formula, system, method, remark, result
"Mn–I pair (neutral atoms, isolated)", "lowest electronic state found, head-on collision, vs. center-of-mass energy", scalar-relativistic PBE0, not checked against measurements, distance of closest approach at 1 eV 1.941 Å; distance of closest approach at 3 eV 1.838 Å; distance of closest approach at 10 eV 1.643 Å; distance of closest approach at 30 eV 1.410 Å; distance of closest approach at 100 eV 1.122 Å; distance of closest approach at 300 eV 0.868 Å
an isolated pair of neutral Ti and Bi atoms, "lowest electronic state found, head-on collision, by centre-of-mass energy", scalar-relativistic PBE0, "not checked against measurements; lacks spin-orbit coupling, which matters here", distance of closest approach at 1 eV 2.062 Å; distance of closest approach at 3 eV 1.945 Å; distance of closest approach at 10 eV 1.731 Å; distance of closest approach at 30 eV 1.479 Å; distance of closest approach at 100 eV 1.176 Å
an isolated pair of neutral Zr and Os atoms, "lowest electronic state found, head-on collision, by centre-of-mass energy", scalar-relativistic LDA, "not checked against measurements; lacks spin-orbit coupling, which matters here", distance of closest approach at 1 eV 1.580 Å; distance of closest approach at 3 eV 1.551 Å; distance of closest approach at 10 eV 1.476 Å; distance of closest approach at 30 eV 1.347 Å; distance of closest approach at 100 eV 1.146 Å
"Te–Os pair (neutral atoms, isolated)", "lowest electronic state found, head-on collision, vs. center-of-mass energy", scalar-relativistic PBE0, not checked against measurements, distance of closest approach at 300 eV 1.009 Å; distance of closest approach at 1000 eV 0.756 Å; distance of closest approach at 3000 eV 0.557 Å
"Cu–Ta pair (neutral atoms, isolated)", "lowest electronic state found, head-on collision, vs. center-of-mass energy", scalar-relativistic r2SCAN, "not checked against measurements; lacks spin-orbit coupling, which matters here", distance of closest approach at 1 eV 1.803 Å; distance of closest approach at 3 eV 1.706 Å; distance of closest approach at 10 eV 1.526 Å; distance of closest approach at 30 eV 1.314 Å; distance of closest approach at 100 eV 1.071 Å
"K–V pair (neutral atoms, isolated)", "lowest electronic state found, head-on collision, vs. center-of-mass energy", scalar-relativistic CCSD(T), not checked against measurements, distance of closest approach at 10 eV 1.535 Å; distance of closest approach at 30 eV 1.251 Å; distance of closest approach at 100 eV 0.944 Å; distance of closest approach at 300 eV 0.710 Å; distance of closest approach at 1000 eV 0.4813 Å; distance of closest approach at 3000 eV 0.3197 Å
"Sc–Ga pair (neutral atoms, isolated)", "lowest electronic state found, head-on collision, vs. center-of-mass energy", scalar-relativistic PBE0, not checked against measurements, distance of closest approach at 1000 eV 0.523 Å; distance of closest approach at 3000 eV 0.3583 Å
an isolated pair of neutral Ge and In atoms, "lowest electronic state found, head-on collision, by centre-of-mass energy", scalar-relativistic CCSD(T), not checked against measurements, distance of closest approach at 1 eV 1.977 Å; distance of closest approach at 3 eV 1.848 Å; distance of closest approach at 10 eV 1.628 Å; distance of closest approach at 30 eV 1.386 Å; distance of closest approach at 100 eV 1.119 Å; distance of closest approach at 300 eV 0.890 Å